Formula	Case	Functional	Remark	Result
an SnS-type monolayer of GeS	at -2% strain along the armchair axis with the other axis held, relaxed from a polar start	r2SCAN+rVV10	not checked against measurements	shortest Ge-S distance (Ge with 5 neighbors) 2.40 Å; longest Ge-S distance (Ge with 5 neighbors) 3.40 Å
gaseous Ge(SMe)4⁻	doublet, anion of: tetrakis(methanethiolato)germane	ωB97X-D3(BJ)	-	shortest Ge-S distance (center to ligand) 2.277 Å; longest Ge-S distance (center to ligand) 2.406 Å; smallest S-Ge-S angle 92 degrees; largest S-Ge-S angle 158 degrees